DFT results

[r2SCAN] LaCo3Pd2 (Cmmm), -2% uniaxial strain along [010]: lowest optical phonon frequency at Γ (imaginary shown as negative) = 72.91 cm-1
[SCAN+rVV10] YPdAl2 (Cmcm, no. 63): density of states N(E) averaged over approximately EF ± 0.2 eV = 0.419 states/eV per atom